{"compound": "amorphous SiO2 slab bearing 4.1 OH per square nanometer of surface", "system": "band of the bend of OH bonded to Si (mixed with the Si-O stretch of OH bonded to Si; the lower in wavenumber of 2 such; one mode per cell) at the reacting site after the step O-H* + O-Hf(OH)3* → (O)2Hf(OH)2* + H2O (earlier: HfCl4 binds at O-H and loses Cl as HCl, then H2O replaces the grafted group's Cl with OH, releasing HCl (three times)), in-plane cell area of 1.5 nm²", "method": "rev-vdW-DF2", "remark": "such values missed their lab check in r2SCAN+rVV10; one small patch, and a learned potential made the glass; the product may have lower forms", "harmonic frequency ω [1/cm]": 946}